DFT results

- Na6CrNi5O12 [P-1, no. 2]: PBE+U highest spin moment of any atom 2.380 Bohr magnetons